[optB88-vdW on rev-vdW-DF2 geometries] clean GaN(10-10) surface, ordered monolayer of the carboxylic acid C13H23F3O2 (R-COOH → RCOO* + H*, R = 12,12,12-trifluorododecyl, H* on a surface anion), 4.06 molecules per nm², 2 per cell (remark: this kind of calculation missed its lab check; such changes were mostly too negative): work function change upon coating (vacuum level shift, no band bending) = 0.23 eV
[ωB97M-V/SMD//B3LYP-D4 with no outer waters] [Fe(C6H5O2)(H2O)4]+ in water, octahedral, quintet, ligand bound by 1 phenolic O and 1 phenolic OH, protonated at coordinated phenolic O; ligand, in any protonation state: catecholate: HOMO energy level (E_HOMO) = -7.825 eV, energy of the lowest unoccupied molecular orbital (which may be diffuse) = 0.457 eV, ΔE_solv (continuum model) = -345.4 kJ mol⁻¹, μ about the COM = 11.46 D
[PBE0-D3(BJ)//ωB97X-D3(BJ)] the product complex of the gas-phase ligand exchange Ta(CH3)3Cl2 + AlCl3 → Ta(CH3)2Cl3 + Al(CH3)Cl2, singlet (remark: not checked against measurements): H(298 K) − ΣH(free reactants, 298 K) = -83.1 kJ mol⁻¹
[DFT-r2SCAN] interstitial O near the interface of SiO2 on the polar faces of 4H-SiC, 2.2 Å into the 4H-SiC from interface 2, the C face, (000-1), of 4H-SiC against SiO2, bonded to 3 Si at charge +2, bonded to 1 C + 2 Si at charge -2 (remark: one site in one model; a metastable level in HSE06; involves a charge that breaks a bond of the interface's own; the same calculation in HSE06 missed its lab check): (0/-1) charge transition level above the VBM of 4H-SiC = 2.34 eV, (-1/-2) charge transition level above the VBM of 4H-SiC = 2.58 eV
[harmonic transition-state theory on RPBE//rev-vdW-DF2] dissociation of adsorbed SiH2I2 into adsorbed SiHI2 and adsorbed H on the Si-terminated (011) surface of PtSi (b < a < c setting) precovered with 15.8 Si per nm², 1.58 nm² cell (remark: the surface itself rearranges; the layer rearranges into a lower form than its reference; an adsorbed state may be short-lived; the search may have missed a lower arrangement of the layer): base-10 logarithm of the per-site reverse rate constant in s⁻¹ at 300 °C and unit coverages = -0.9
[r2SCAN with HSE06 band edges] ordered Hf0.5Zr0.5O2 (Cmmm, No. 65), point defect Ca_Zr, in the growth that favours it most, with chemical potentials relative to the elements of -5.74 eV for Ca and -9.04 eV for Zr (remark: the host itself is unstable; the chemical potentials are unsure; not checked against measurements): formation energy at the VBM for charge state 0 = 4.37 eV, formation energy at the VBM for charge state -2 = 5.26 eV, formation energy (EF = Eg/2) = -0.04 eV
[LDA on r2SCAN+rVV10 geometries] a shorted capacitor of polar (Pca21) Hf0.5Zr0.5O2 (001) between Si-ended CoSi2(001) electrodes, 8 cation planes thick, ordered alloy, fluorite-type CoSi2 strained to fit the film, abrupt single-domain model, polarization counted from cubic fluorite, with 1/2 O removed and 1/2 N added for each outermost cation at its top interface, polarized away from the top interface (remark: not checked against measurements; the electrode is strained by up to 5.1%; includes any change in the interface's reconstruction): energy change from the stoichiometric interface (relative to O2 and N2 at 0 K, uncorrected) = 3.08 eV per O replaced
[r2SCAN+rVV10] short-circuited ZrB2/wz-Al0.75Y0.25N/ZrB2 heterostructure (Zr-terminated electrodes, all layers (0001)-oriented), 8 cation planes thick, ordered alloy with zigzag chains of the rarer cation, AlB2-type ZrB2 strained to fit the film, abrupt single-domain model (remark: not checked against measurements): bulk ⟨Δz⟩ (mean out-of-plane polar cation–anion offset) = 0.57 Å